At the mBEEF level, hexagonal palladium monotelluride shows a DOS near EF (about ±0.2 eV) of 0.500 states/eV per atom and a mean magnitude of the group velocity on the Fermi surface of 6.066 10⁵ m/s.
At the r2SCAN level, tetragonal ordered TiSi0.5Ge0.5O4 (space group I-4m2) shows an electron effective mass m* of 3.58 m₀.
According to PBEsol, cubic Ta3Os (space group Pm-3n) (-1.5% axial strain in the [110] direction) has a DOS near EF (about ±0.2 eV) of 0.575 states/eV per atom, an E(ε) − E(0) of 3.215 meV atom⁻¹ and a σ (uniaxial, tension positive) of -4.080 GPa.
According to PBEsol, orthorhombic VAlF5 (space group Immm) has a ΔEf of -2.98 eV/atom.
According to r2SCAN, Al4SiC4 (space group P63mc) (+2% uniaxial strain along [0001], other dimensions held) has an E(ε) − E(0) of 5.400 meV atom⁻¹ and a σ (uniaxial, tension positive) of 7.634 GPa.
According to r2SCAN, tetragonal IrAl8 (space group I4/mmm) (-0.75% (110) biaxial strain) has a DOS near EF (about ±0.2 eV) of 0.416 states/eV per atom, an E(ε) − E(0) of 1.111 meV atom⁻¹ and a mean in-plane stress σ∥ (positive = tensile) of -1.742 GPa.
At the PET-MAD-S 1.6 (machine-learned potential) level, orthorhombic Hg3BeS2Se2 (space group Cmm2) shows a lowest zone-center optical phonon frequency (negative if imaginary) of 19.88 1/cm.
According to PBEsol+DMFT, orthorhombic RhAgCu5Al (space group Pmm2) (sheared by +1.12% between the [010] and [001] axes) has a max. long-lived d moment (PM state) of 0.099 Bohr magnetons, a maximum instantaneous local moment of a d shell of 1.117 Bohr magnetons and a quasi-particle mass in units of the bare band mass of 1.087.